Q: What does r2SCAN+rVV10 give for the polar Pca2₁ phase of Hf0.5Zr0.5O2 with 6.25 cat.% La and 6.25 cat.% Ta (ε = 0% (biaxial), (001) film, Hf14Zr14La2Ta2O64 SQS supercell, uniform P reversal, oxygen moving across the cation planes via a Pbcm structure) (remark: not checked against measurements)?
A: The polarization switching barrier is 139.7 meV per formula unit, the energy of the switched state relative to the initial state, with the dopant sites unchanged is 0.3 meV per formula unit and the ferroelectric polarization Ps along c, half of the total reversal 2P_s is 68.4 μC cm⁻².

Q: What does DFT-r2SCAN give for vacancy-compensated Sc-doped Pca2₁ ZrO2, Sc on 12.5% of cation sites and vacancies on 3.12% of O sites ((001) layer under equibiaxial strain of -2%, one Zr28Sc4O62 special quasi-random cell, domain-wall-free polarization reversal through the tetragonal phase) (remark: not checked against measurements; the polar phase is strongly distorted)?
A: The polarization switching barrier is 10.2 meV per formula unit, the energy of the switched state relative to the initial state, with the dopant sites unchanged is 7.6 meV per formula unit and the ferroelectric polarization Ps along c, half of the total reversal 2P_s is 40.0 μC cm⁻².